Cl⁺ fragment ion production via e⁻ + CoClBr → CoBr + Cl⁺ + 2e⁻ in the gas phase / B2GP-PLYP-D3(BJ)//ωB97X-D3(BJ) (remark: not checked against measurements; spin-contaminated; an electronic state is unsure) / 0 K thermochemical threshold energy 17.48 eV
gas-phase dissociative ionization e⁻ + SnEt2Cl → SnEt2⁺ + Cl + 2 e⁻ / ωB97M-V//ωB97X-D3(BJ) (remark: not checked against measurements) / 0 K thermochemical threshold energy 10.47 eV
gas-phase ion-pair formation e⁻ + GaMeF → GaF⁺ + CH3⁻ + e⁻ / ωB97M-V//ωB97X-D3(BJ) (remark: not checked against measurements) / 0 K thermochemical threshold energy 11.24 eV
gas-phase DEA reaction ZnHF + e⁻ → ZnH + F⁻ / CCSD(T)//ωB97X-D3(BJ) (remark: not checked against measurements) / 0 K thermochemical threshold energy 2.25 eV
production of SH⁻ plus PCl$_2$ by dissociative attachment of a free electron to vapor-phase PCl$_2$(SH) / B2GP-PLYP-D3(BJ)//ωB97X-D3(BJ) (remark: not checked against measurements) / 0 K thermochemical threshold energy 0.39 eV
electron-attachment-induced dissociation of gaseous AsO into As⁻ and a neutral oxygen atom / r2SCAN-D4//ωB97X-D3(BJ) (remark: not checked against measurements) / 0 K thermochemical threshold energy 4.11 eV
production of OH⁻ plus SiF(OH)$_2$ by dissociative attachment of a free electron to vapor-phase SiF(OH)$_3$ / B2GP-PLYP-D3(BJ)//ωB97X-D3(BJ) (remark: not checked against measurements) / 0 K thermochemical threshold energy 4.09 eV
the gas-phase ion-pair formation e⁻ + GaMe2(dmae) → GaMe(dmae)⁺ + CH3⁻ + e⁻, dmae: 2-dimethylaminoethoxo / PBE0-D3(BJ)//ωB97X-D3(BJ) (remark: not checked against measurements) / 0 K thermochemical threshold energy 8.38 eV